Crystal & Symmetry & Theory & Remark & Result \\
\hline
AgCuInF6 & C2/c & HSE06 hybrid DFT & - & calculated least direct gap 3.45 eV \\
VW2Mo2 & C2/m & r2SCAN meta-GGA & metallic, and in good metals electrons carry most of the heat & bulk over shear modulus 2.21; longitudinal sound speed 5.78 km/s; transverse sound speed 3.07 km/s; mean sound speed 3.43 km/s; Debye temperature 412 K; minimum lattice thermal conductivity 1.1 W/(m K) \\
Sr2LaZn & P4mm & r2SCAN meta-GGA & - & elastic constant (C11) 46.5 GPa; elastic constant (C12) 8.9 GPa; elastic constant (C13) 12.0 GPa; elastic constant (C33) 31.7 GPa; elastic constant (C44) 13.1 GPa; elastic constant (C66) 14.5 GPa \\
K2LiGeBr5 & Cmc21 & r2SCAN+rVV10 & - & formation energy -1.46 eV/atom \\
MgCoF6 & P-31c & r2SCAN+U & - & energy above hull 11 meV/atom; density 3.75 g/cm³ \\
RbMn2PuBr8 & P-3 & r2SCAN+U & - & other spins edge below the valence band top 0.39 eV; other spins edge above the conduction band bottom 1.63 eV \\
SrAgBi & Pnma & r2SCAN+rVV10 & - & field gradient Vzz (Sr) -0.84 ×10²¹ V/m²; field gradient's asymmetry (Sr) 0.72; quadrupole coupling size (Sr) 6.22 MHz; highest NQR line (Sr) 0.992 MHz; field gradient Vzz (Ag) 6.68 ×10²¹ V/m²; field gradient's asymmetry (Ag) 0.06 \\
KTlPaCl6 & P-31c & r2SCAN+rVV10 shifted to the HSE06 gap & - & refractive index at 589 nm (across c) 1.71; refractive index at 589 nm (along c) 1.68 \\
Cs2NaCuCl6 & Fm-3m & r2SCAN+rVV10 shifted to the HSE06 gap & - & refractive index at long wavelengths 2.07; electronic permittivity 4.30; refractive index at 589 nm 2.92; onset of direct absorption at 1 per μm 1.61 eV; calculated onset above band gap 0.17 eV; onset of direct absorption at 10 per μm 1.90 eV \\
YAg2IO6 & R-3 & r2SCAN meta-GGA & - & hole mass (in the ab plane) 3.0 m_e; hole mass (along c) 4.9 m_e \\
BaScHS2 & P4/mmm & r2SCAN meta-GGA & - & electron effective mass 0.52 m_e \\
CsCuScF6 & Imma & HSE06 hybrid DFT & - & sizes of the largest moments within atomic spheres (Cu) 0.83 μB \\
MnP2S6 & C2/c & r2SCAN meta-GGA & - & formation energy -0.40 eV/atom \\
Cu2AuAl & P4/mmm & r2SCAN meta-GGA & - & wavelength (dip in reflectance) 570 nm; reflectance (dip in reflectance) 52 % \\
ordered Hf0.75Zr0.25Rh & R-3m & r2SCAN meta-GGA & - & states at the Fermi level per eV per atom of its element (Hf 5d) 0.61; states at the Fermi level per eV per atom of its element (Zr 4d) 1.06; states at the Fermi level per eV per atom of its element (Rh 4d) 0.57 \\
TiAuZn4 & P6/mmm & r2SCAN meta-GGA & - & wavelength (dip in reflectance) 460 nm; reflectance (dip in reflectance) 40 % \\
TaPd3Zn2 & P4/mmm & r2SCAN meta-GGA & - & formation energy -0.49 eV/atom \\
chalcopyrite lithium aluminum ditelluride & - & r2SCAN+rVV10 shifted to the HSE06 gap & - & onset of direct absorption at 1 per μm 3.68 eV; calculated onset above band gap 0.60 eV; onset of direct absorption at 10 per μm 3.83 eV; direct absorption at 589 nm 0.00 per μm; efficiency of an ideal solar cell 0.5 μm thick by direct absorption 0.6 % \\
CeAuIn & P-62m & r2SCAN meta-GGA & - & states at Fermi level with spin-orbit coupling 0.51 per eV per atom \\
RbTl2BrF2 & P21/m & r2SCAN+rVV10 & - & calculated least direct gap with spin-orbit coupling 3.43 eV \\
CaNb3O8 & Cm & r2SCAN meta-GGA & - & states at the Fermi level per eV per atom of its element (Ca 3d) 0.003; states at the Fermi level per eV per atom of its element (Nb 4d) 0.30; states at the Fermi level per eV per atom of its element (O 2p) 0.013 \\
CaCeN2 & R-3m & r2SCAN meta-GGA & - & formation energy -1.52 eV/atom \\
Ba2CaCu3F14 & C2/c & HSE06 hybrid DFT & - & calculated least direct gap 2.05 eV \\
Ba2IrGa6 & P-3m1 & r2SCAN meta-GGA & - & electrons per atom (filled shells, Ba 5p) 5.9; band centre from the Fermi level (filled shells, Ba 5p) -13.59 eV; electrons per atom (filled shells, Ir 5d) 8.1; band centre from the Fermi level (filled shells, Ir 5d) -2.87 eV; electrons per atom (filled shells, Ga 4s) 1.3; band centre from the Fermi level (filled shells, Ga 4s) -5.83 eV \\